DFT results

* amorphous SiO2 between TaN(001) electrodes with 4.0 more O per nm², O atom (bonded to 1 Si at 1.64 Å and 1 Ta at 1.91 Å with an angle of 134°; 2.5 Å from the defect's centre; 2.0 Å into the amorphous SiO2 from the electrode's outer plane) at an O vacancy (3.9 Å into the amorphous SiO2 from the electrode's outer plane) in a stack: r²SCAN (remark: one small model of the interface) Bader atomic charge Q$_B$(O) in the electronic ground state -1.41 e, core-hole-induced increase in on-site electron occupation for bands within about 1 eV of E$_F$ 0.00
* rutile TiO2 [P42/mnm], Ga on Ti's site next to Mg on Ti's site, charge -3: r²SCAN average Bader charge of 2 O atoms 1.3 Å from the defect center -1.21 e, average Bader charge of 4 O atoms 2.5 Å from the defect center -1.18 e, average Bader charge of 2 Ti atoms 3.1 Å from the defect center 2.31 e, average Bader charge of 2 O atoms 3.2 Å from the defect center -1.20 e, average Bader charge of 2 O atoms 3.3 Å from the defect center -1.19 e, average Bader charge of 2 Ti atoms 4.4 Å from the defect center 2.33 e